Calculated properties

| crystal | case | theory | remark | E$_{seg}$,min (from a bulk Rh interstitial site, negative if bound) [eV] |
|---|---|---|---|---|
| H at the Rh(111)/α-quartz SiO$_2$(0001) coincidence interface with O-terminated SiO$_2$ | area per solute 0.81 nm², supercell with 13:4 surface cells, rotation angle 13.9°, in-plane strains in SiO$_2$ of -1.5% and -1.5% | DFT-PBEsol | not checked against measurements; an idealized interface, with no sites tried inside the SiO2 | -1.65 |
| N at a Σ = 5 (001) twist boundary in fcc Rh | one segregated atom for every 0.72 nm² of boundary | DFT (r2SCAN) | this method missed its lab check | -1.03 |